First-principles data

Task: estimate the transition-state theory on ωB97M-V//r2SCAN+rVV10 result for the reaction (O)2GaMe* + H2O → (O)2Ga(OH)* + CH4 (co-reactant's ligand exchange; following O-H* + GaMe3 → O-GaMe2* + CH4 and then O-H* + O-GaMe2* → (O)2GaMe* + CH4; the grafted Ga is bonded to two O and two OH of the surface) on hydroxylated β-Ga2O3(010), with 5.8 terminal OH and 5.8 bridging OH per nm² (1.37 nm² cell) (remark: r2SCAN+rVV10 missed its lab check on barriers; a higher saddle may lie on the way; a lower path may exist; the barrier may be largely the molecule's release from another site).
Answer: log10 of the rate of crossing the barrier in s⁻¹ (from the gas at 1 Torr, per free site, 200 °C) -3.8, log10 of the rate of crossing the barrier in s⁻¹ (from the gas at 1 Torr, per free site, 300 °C) -2.9, log10 of the rate of crossing the barrier in s⁻¹ (from the gas at 1 Torr, per free site, 400 °C) -2.3, log10 of the rate constant of crossing the barrier in s⁻¹ (from the adsorbed state, 100 °C) -7.7, log10 of the rate constant of crossing the barrier in s⁻¹ (from the adsorbed state, 200 °C) -3.4 and log10 of the rate constant of crossing the barrier in s⁻¹ (from the adsorbed state, 300 °C) -0.6

Task: estimate the r2SCAN+rVV10 with HSE06 band edges + a hydrogenic model with r2SCAN's band mass result for As on Se's site in 2H-MoSe2 (P63/mmc) (remark: this method missed its lab check).
Answer: transition level above valence band (0/-1) 0.08 eV and transition level below conduction band (0/-1) 1.31 eV

Task: estimate the HSE06 on r2SCAN+rVV10 geometries result for (Sc, Nb)-codoped t-ZrO$_{2}$ (P42/nmc) with dopants on 3.12% and 3.12% of cation sites, respectively (relaxed lattice parameters and positions (zero stress), one Zr$_{30}$ScNbO$_{64}$ SQS, no configurational averaging) (remark: the same calculation in r2SCAN+rVV10 missed its lab check).
Answer: energy relative to the polar Pca21 phase 29.6 meV per formula unit

Task: estimate the ωB97X-D3(BJ) result for gaseous CH2Br⁻ (singlet, anion of: bromomethyl radical).
Answer: C-H distance (center to ligand) 1.106 Å, C-Br distance 2.081 Å, Br-C-H angle 98 degrees and H-C-H angle 104 degrees

Task: estimate the HSE06-D3(BJ)//r2SCAN+rVV10 result for the reaction O-H* + Ru(EtCp)2 → O-Ru(EtCp)* + EtCpH (Ru(EtCp)2 = bis(ethylcyclopentadienyl)ruthenium) at a full inhibitor layer of acetic acid (bound by AcOH + OH* → C2H3O2* + H2O; 5.4 per nm²) on amorphous Al$_{2}$O$_{3}$ with 7.2×10¹⁴ OH/cm² (1.11 nm² surface unit cell) (remark: not checked against measurements; from a constrained structure, not a true saddle; one patch of a glass that a learned potential made; the reference layer relaxed to a lower form; the slab has a lower form).
Answer: transition-state energy (relative to the separated reactants) 5.85 eV and shift of the transition-state energy by the inhibitor (inhibited less uninhibited surface, each at its best site) 4.90 eV

Task: estimate the HISS result for an O vacancy near the interface of amorphous SiO2 on amorphous InGaZnO4 (3.1 Å into the amorphous InGaZnO4 from interface 2, total charge 0, reaction: the O vacancy + H2 → 2 H on its cations) (remark: one path at one site in one model; an end point may not be fully relaxed; more than one step, with one saddle converged; the path dips below its end; not checked against measurements).
Answer: reverse barrier 1.20 eV

Q: What does a collision-limit estimate on ωB97M-V//PBE0-D3(BJ) give for the gas-phase reaction AlCl2(SH) → AlCl2 + SH (remark: not checked against measurements)?
A: The log10 of an upper bound on the high-pressure rate constant in s⁻¹ (200 °C) is -26.1, the log10 of an upper bound on the high-pressure rate constant in s⁻¹ (300 °C) is -18.5 and the log10 of an upper bound on the high-pressure rate constant in s⁻¹ (400 °C) is -13.2.

Q: What does rev-vdW-DF2 give for the reaction CHCHCHCHCHO* + O* → CHCHCCHCHO* + OH* on Cu(111)?
A: The C-H distance in the transition state (breaking bond) is 1.41 Å, the H-O distance in the transition state (forming bond) is 1.28 Å, the magnitude of the transition state's imaginary frequency (rigid slab) is 1498 cm-1, the net Bader charge on the adsorbate in the transition state is -1.73 e and the zero-point correction to the forward barrier is -0.14 eV.

Q: What does r2SCAN+rVV10 give for one Xe atom in non-crystalline SiO$_{2}$ with 1 mol of OH per 6 mol of Si (simulation cell Si$_{36}$O$_{75}$H$_{6}$) (static geometry at the minimum-energy site of one simulation cell, centre 3.08 Å from the closest atom of the guest-free glass, closest contact Xe···O = 3.21 Å) (remark: the glass is a bond-switching model)?
A: The harmonic wavenumber of the guest with the glass held still (highest mode) is 80 cm-1, the harmonic wavenumber of the guest with the glass held still (2nd highest mode) is 70 cm-1 and the harmonic wavenumber of the guest with the glass held still (3rd highest mode) is 30 cm-1.

Q: What does r2SCAN+rVV10 give for a β-Si$_{3}$N$_{4}$(10-10) slab with 6.8 HF adsorbed per nm² of its initially bare face (surface unit cell of 1.32 nm²) (remark: a rebuilt layer, which a real surface needn't reach)?
A: The highest occupied level of the slab's upper half (relative to vacuum) is -6.22 eV and the lowest unoccupied level of the slab's upper half (relative to vacuum) is -1.33 eV.

Task: estimate the PBEsol ΔSCF on r2SCAN+rVV10 geometries result for an Al atom (in AlCl; bonded to Cl, and to 2 O and Si of the surface) of reacted AlCl (turned into AlClHO (with OH from the slab, on O and Si)) on α-cristobalite SiO2(101) with 4.9 single silanols per nm² (coverage 0.61 per nm²) (remark: not checked against measurements; other products may be lower).
Answer: core-level Al 2p3/2 binding-energy shift (relative to Al bonded to Cl in gaseous aluminium monochloride) -1.97 eV

Q: What does LDA give for polar orthorhombic (Pca21) HfO2 with Al on 6.25% of the cation sites and compensating vacancies on 1.56% of the O sites, with the dopants filling adjacent cation planes in turn, normal to the polar phase's c axis (stress-free, Hf30Al2O63 cell, single domain, axis 1 the long one and 3 along the polarization as counted from fluorite) (remark: not checked against measurements)?
A: The elastic constant C11 is 384 GPa, the elastic constant C22 is 401 GPa, the elastic constant C33 is 404 GPa, the elastic constant C23 is 136 GPa, the elastic constant C13 is 120 GPa and the elastic constant C12 is 150 GPa.